According to r2SCAN+D4, BeZn3S4 [P-43m] has a mean electronic relative permittivity of 5.325, a long-wavelength refractive index (mean over directions) of 2.308 and a birefringence (extraordinary less ordinary index) of 0.000.